Calculated properties

| Compound | Space group | System | Functional | Remark | Result |
|---|---|---|---|---|---|
| an extra Bi atom in amorphous Si3N4 | - | Fermi level at mid-gap | r2SCAN meta-GGA | not checked against measurements; a learned potential made the glass; the guest binds to a flaw of the glass in some cells | most stable charge state 1 e |
| extra Cu atom in organosilicate glass (SiCOH) whose bridges are one-quarter CH₂ | - | E_F at midgap | PBEsol on r2SCAN geometries | not checked against measurements; the glass is a bond-switching model | most stable charge state 1 e |
| Ir interstitial in a-HfSiO₄ | - | E_F at midgap | r2SCAN+rVV10 on r2SCAN geometries | not checked against measurements; a learned potential made the glass | most stable charge state 1 e |
| extra Cd atom in organosilicate glass (SiCOH) whose bridges are one-quarter CH₂ | - | E_F at midgap | HSE06 on r2SCAN geometries | not checked against measurements; the glass is a bond-switching model; no lower charge was tried | most stable charge state 0.00 e |
| indium interstitial in hydrogenated silicon nitride glass (SiN:H), 20 at.% hydrogen | - | E_F at midgap | r2SCAN meta-GGA | not checked against measurements; the glass is a bond-switching model; the guest binds to a flaw of the glass in some cells | most stable charge state 1 e |
| SiC | P6₃mc, No. 186 | Ni on Si's site at the Si core of the basal 90° Shockley partial, 4H polytype, Burgers vector 1/3⟨1-100⟩, line along ⟨11-20⟩, glide plane (0001), core structure: glide set, with the double-period reconstruction, one defect per 12.3 Å of line | HSE06 on r2SCAN geometries | not checked against measurements | most stable charge state (at the core, Fermi level at mid-gap) -1 e; most stable charge state (in the bulk, Fermi level at mid-gap) -1 e; transition level above the bulk valence band (+2/0, at the core) 0.92 eV; transition level above the bulk valence band (0/-1, at the core) 1.55 eV; transition level above the bulk valence band (+1/0, in the bulk) 0.40 eV; transition level above the bulk valence band (0/-1, in the bulk) 0.82 eV |
| interstitial Ga in a bond-switching model of normal-density amorphous SiO₂ | - | E_F at midgap | r2SCAN meta-GGA | not checked against measurements; the glass is a bond-switching model | most stable charge state 1 e |
| K interstitial in a-AlN | - | E_F at midgap | r2SCAN meta-GGA | not checked against measurements; a learned potential made the glass | most stable charge state 1 e |
| Al interstitial in a-MgAl₂O₄ | - | E_F at midgap | DD-PBE0 on r2SCAN geometries | not checked against measurements; a learned potential made the glass | most stable charge state 3 e |
| Li interstitial in a-Al₂O₃ | - | E_F at midgap | r2SCAN meta-GGA | not checked against measurements; a learned potential made the glass | most stable charge state 1 e |
| an extra Li atom in phosphosilicate glass with one P to eight Si | - | Fermi level at mid-gap | r2SCAN+rVV10 on r2SCAN geometries | not checked against measurements; the glass is a bond-switching model | most stable charge state 1 e |
| Na interstitial in a-Nb₂O₅ | - | E_F at midgap | DD-PBE0 on r2SCAN geometries | not checked against measurements; a learned potential made the glass | most stable charge state 1 e |
| Ga interstitial in amorphous SiBCN with an H content of 8% | - | E_F at midgap | r2SCAN meta-GGA | not checked against measurements; the glass is a bond-switching model; the guest binds to a flaw of the glass in some cells | most stable charge state 1 e |
| interstitial Cu atom in a-SiC:H with 42% H | - | E_F at midgap | DD-PBE0 on r2SCAN geometries | not checked against measurements; the glass is a bond-switching model; no lower charge was tried | most stable charge state -1 e |
| Si | Fd-3m | interstitial B at the 90° Shockley partial, Burgers vector 1/6⟨112⟩, line along ⟨110⟩, glide plane (111), core structure: glide set, with the double-period reconstruction, one defect per 15.4 Å of line | HSE06 on r2SCAN geometries | not checked against measurements | most stable charge state (at the core, Fermi level at mid-gap) 0.00 e; most stable charge state (in the bulk, Fermi level at mid-gap) 1 e; transition level above the bulk valence band (+1/0, at the core) 0.12 eV; transition level above the bulk valence band (0/-1, at the core) 0.76 eV; transition level above the bulk valence band (+1/-1, in the bulk) 0.89 eV |
| extra Na atom in amorphous SiO₂ with one OH group per six Si | - | E_F at midgap | DD-PBE0 on r2SCAN geometries | not checked against measurements; the glass is a bond-switching model | most stable charge state 1 e |
| Bi interstitial in a-Al₂O₃ | - | E_F at midgap | r2SCAN+rVV10 on r2SCAN geometries | not checked against measurements; a learned potential made the glass | most stable charge state 1 e |
| Sn interstitial in a-AlN | - | E_F at midgap | r2SCAN+rVV10 on r2SCAN geometries | not checked against measurements; a learned potential made the glass | most stable charge state 1 e |
| an extra Ga atom in amorphous Si2N2O | - | Fermi level at mid-gap | HSE06 on r2SCAN geometries | not checked against measurements; a learned potential made the glass; the guest binds to a flaw of the glass in some cells | most stable charge state 1 e |
| GaAs | F-43m, No. 216 | interstitial Ni at the As core of the 30° Shockley partial, Burgers vector 1/6⟨112⟩, line along ⟨110⟩, glide plane (111), core structure: glide set, with its core atoms paired along the line, one defect per 16.0 Å of line | HSE06 on r2SCAN geometries | not checked against measurements | most stable charge state (at the core, Fermi level at mid-gap) -1 e; most stable charge state (in the bulk, Fermi level at mid-gap) 0.00 e; transition level above the bulk valence band (+1/0, in the bulk) 0.60 eV |
| GaN | P6₃mc, No. 186 | Fe on Ga's site at the threading edge (a-type) dislocation, Burgers vector 1/3⟨11-20⟩, line along [0001], glide plane (1-100), core structure: 5/7 ring, one defect per 10.4 Å of line | HSE06 on r2SCAN geometries | not checked against measurements | most stable charge state (at the core, Fermi level 51% of the way up the gap) 1 e; most stable charge state (in the bulk, Fermi level 51% of the way up the gap) 0.00 e; transition level above the bulk valence band (+1/-1, at the core) 2.25 eV; transition level above the bulk valence band (0/-1, in the bulk) 2.73 eV |
| an extra Li atom in amorphous Si2N2O | - | Fermi level at mid-gap | r2SCAN+rVV10 on r2SCAN geometries | not checked against measurements; a learned potential made the glass; the guest binds to a flaw of the glass in some cells | most stable charge state 1 e |
| Ru interstitial in a-AlN | - | E_F at midgap | r2SCAN+rVV10 on r2SCAN geometries | not checked against measurements; a learned potential made the glass | most stable charge state 0.00 e |
| Ru interstitial in a-Y₂Si₂O₇ | - | E_F at midgap | DD-PBE0 on r2SCAN geometries | not checked against measurements; a learned potential made the glass | most stable charge state 2 e |